Calculated properties

crystal & space group & method & remark & energy above hull (E_hull) [meV/atom] \\
\hline
Fr2NaYbAt6 & Fm-3m & r²SCAN+rVV10 & One compound that might be among its lowest competing phases, Yb6At13 (structure by analogy, space group P-1, with 38 atoms in its primitive cell), went uncalculated, so the energy above the hull may be too low & 24 \\